At the PET-OMAD-S (machine-learned potential) level, triclinic Mg4Sn3GeN8 (space group P1) shows a shear modulus (VRH average) of 66.06 GPa, a Young's modulus (Voigt–Reuss–Hill average) of 169.9 GPa, a highest Gamma-point phonon wavenumber of the calculated cell of 684.1 cm^-1, a ΔE_mix vs. Pna21 MgGeN2 and Pna21 MgSnN2 of 8.081 meV/atom, a Poisson's ratio (Voigt–Reuss–Hill average) of 0.286 and a longitudinal wave speed cL in a polycrystal of 6.674 km/s.
At the DFT (r2SCAN) level, lead on the silver site (PbAg) in tetragonal SrAu2Ag2 (space group I4/mmm) (1 in 10) (remark: doubtful) shows a substitutional energy of 0.01 eV.
According to DFT (LDA), SrIrSi (space group P213) (remark: doubtful: it includes the strain energy of another functional's geometry) has a formation energy of -0.72 eV per atom.
According to DFT-PBEsol, Sr2FeRuO6 (space group Fm-3m) has an electronic DOS in a window of about ±0.4 eV centered on the Fermi energy of 0.477 states/eV per atom, a spin polarization near the Fermi level of 30.70 % and a max. atomic spin moment ms of 2.884 μ_B.
According to mBEEF, cuprite Cu2O has a calculated largest Eg near the Fermi energy of 0.805 eV and a calculated occupied-unoccupied gap of 0.805 eV. In experiments on it, the band gap is 2.17 eV.
At the hybrid DFT (HSE06) level, tetragonal BaSr4Au2O8 (space group I4/mmm) shows a calculated band-gap energy of 3.03 eV.
According to DFT-PBEsol, monoclinic VPO4F (space group C2/c) has a max. atomic spin moment ms of 0.838 μ_B.
According to HSEsol, monoclinic La6CuSe5 (010) (space group C2/m) (6.4 Å film) has an electronic DOS in a window of about ±0.2 eV centered on the Fermi energy of 0.507 states/eV per atom.
At the hybrid DFT (HSE06) level, a neutral Pd-on-Al antisite in Zr3PdNiCuAl3 (space group P-6) (27-atom cell, from the pure elements) (remark: doubtful: it includes the strain energy of another functional's geometry) shows a formation energy of 0.34 eV.
According to r2SCAN+D4, a neutral S vacancy (next to 2 O) in K2S2O5 (space group P21/m) (36-atom cell, from the pure elements) (remark: doubtful: it includes the strain energy of another functional's geometry) has a formation energy of 3.46 eV.
At the DFT (r2SCAN) level, tetragonal ZrNi2Al5 (100) (space group I4/mmm) (4.0 Å film) shows a surface energy of 1.94 J/m².
According to DFT (LDA), tetragonal LaIr2Ge2 (space group P4/nmm) has an electronic DOS in a window of about ±0.4 eV centered on the Fermi energy of 0.540 states/eV per atom.
According to PBEsol+SOC, orthorhombic MnAl2 (010) (space group Fddd) (3.9 Å film) has a total magnetic moment per atom of 0.92 μB per atom.
According to hybrid DFT (HSE06), orthorhombic Tl2TiO3 (100) (space group Pnma) (18.9 Å film) (remark: doubtful: the cells may differ in a second way, such as a distortion that only some of them made, so their differences needn't come from the stated change) has a calculated min. direct gap of 3.073 eV.
At the hybrid DFT (HSE06) level, sulfur on the oxygen site (SO) in orthorhombic Fe3AuO (space group Cmcm) (1 in 6) shows an electronic DOS in a window of about ±0.4 eV centered on the Fermi energy of 0.238 states/eV per atom, a spin polarization near the Fermi level of -20.97 %, a net spin magnetic moment per cell of 62.08 μ_B and a max. atomic spin moment ms of 3.490 μ_B.
At the DFT (r2SCAN) level, Au substituting for Mg in SrMg2H6 (space group P4/mmm) (1 in 8) shows a net spin magnetic moment per cell of 1 μ_B and a max. atomic spin moment ms of 0.258 μ_B.